vdW-DF2 predicts that a (10-10) slab of Co5Mo (P-62m) (film 11.3 angstroms in thickness) has a density of states within about 0.2 eV of the Fermi level of 1.391 states/eV per atom, a spin polarisation near the Fermi level of -36.40 % and a largest spin moment on one atom of 1.393 μB.
LDA predicts that a (10-10) film of As2SSc3 (around 10 Å thick, {211} surface in the parent cubic setting, substitutional Bi on the outermost Sc sites) has a density of states within about 0.2 eV of the Fermi level of 0.273 states/eV per atom.
LDA gives a (110) slab of D03 trimanganese silicide (film 7.9 angstroms in thickness) a density of states within about 0.2 eV of the Fermi level of 1.386 states/eV per atom, a spin polarisation near the Fermi level of 20.06 % and a largest spin moment on one atom of 1.704 μB.
LDA gives AgCr2S4 (C2/m) a density of states within about 0.2 eV of the Fermi level of 0.454 states/eV per atom, a spin polarisation near the Fermi level of 88.89 % and a largest spin moment on one atom of 2.570 μB.
r2SCAN+rVV10 gives a (100) slab of Cr7V (I4/mmm) (film 8.0 angstroms in thickness) a density of states within about 0.2 eV of the Fermi level of 0.863 states/eV per atom.
r²SCAN predicts that a (10-10) slab of AlPd4ZnZr2 (P-3m1) (film 3.7 angstroms in thickness) has a density of states within about 0.2 eV of the Fermi level of 0.638 states/eV per atom.
r2SCAN+SOC predicts that a (10-10) slab of PtSnY (P-62m) (film 6.4 angstroms in thickness) (remark: doubtful) has a density of states within about 0.2 eV of the Fermi level of 0.604 states/eV per atom.
HSE12s predicts that In4PtSc5 (P4/mmm) has a density of states within about 0.2 eV of the Fermi level of 0.571 states/eV per atom.
GGA-PBEsol predicts that BaO2Y2 (I4/mmm) has a density of states within about 0.2 eV of the Fermi level of 0.660 states/eV per atom, a shear modulus (Hill average) of 18.32 GPa, a Young's modulus (Hill average) of 46.70 GPa, an elastic constant C11 of 84.86 GPa, an elastic constant C12 of 11.80 GPa and an elastic constant C13 of 17.78 GPa.
r2SCAN+D3(BJ) gives Ag2ScZn (P4mm) a density of states within about 0.2 eV of the Fermi level of 0.567 states/eV per atom and a mean Fermi velocity of 4.392 10⁵ m/s.
AM05 predicts that a (100) slab of CuLaNiSi2 (I-4m2) (film 6.1 angstroms in thickness) has a density of states within about 0.2 eV of the Fermi level of 0.672 states/eV per atom.
GGA-PBEsol gives the (001) surface of Rb (I4/mmm) (5.3 Å film) (remark: doubtful) a density of states within about 0.2 eV of the Fermi level of 1.260 states/eV per atom.
HSE gives a (100) film of Nb8Ta (approx. thickness 10 Å, Hf instead of the outermost Nb) a density of states within about 0.2 eV of the Fermi level of 1.020 states/eV per atom.
optB88-vdW gives a (110) slab of MgNbTi2 (P4/mmm) (film 9.3 angstroms in thickness) a density of states within about 0.2 eV of the Fermi level of 1.446 states/eV per atom.
HSE predicts that Nb5W3 (P4/mmm) has a density of states within about 0.2 eV of the Fermi level of 0.778 states/eV per atom.
LDA predicts that AgLaNiSi2 (P4/nmm) has a density of states within about 0.2 eV of the Fermi level of 0.367 states/eV per atom.
SOGGA gives a (11-20) slab of GeLa3S2 (P-3m1) (film 10.6 angstroms in thickness) a density of states within about 0.2 eV of the Fermi level of 0.491 states/eV per atom.
HSE gives a (100) film of MgS3Y2 (≈8-Å-thick layer, film plane {110} in the underlying cubic frame) a density of states within about 0.2 eV of the Fermi level of 0.244 states/eV per atom.
r²SCAN gives a (110) slab of L10 PtV (film 13.2 angstroms in thickness) a density of states within about 0.2 eV of the Fermi level of 0.931 states/eV per atom.
r²SCAN predicts that a (001) slab of AsRhSc (Pnma) (film 3.7 angstroms in thickness) has a density of states within about 0.2 eV of the Fermi level of 0.522 states/eV per atom.
r²SCAN predicts that a (010) slab of Ti4W (P2_1/m) (film 6.9 angstroms in thickness) has a density of states within about 0.2 eV of the Fermi level of 1.456 states/eV per atom.
LDA gives a (10-10) slab of Al3Ge2PtY3 (P-62m) (film 6.0 angstroms in thickness) a density of states within about 0.2 eV of the Fermi level of 0.341 states/eV per atom.
optPBE-vdW gives a (100) film of Mg4CuZn (about 13 Å thick, with Ca for the outermost Mg) a density of states within about 0.2 eV of the Fermi level of 0.530 states/eV per atom.
HSE gives a (110) slab of CoCu2Ni3 (P4mm) (film 7.0 angstroms in thickness) a density of states within about 0.2 eV of the Fermi level of 0.221 states/eV per atom.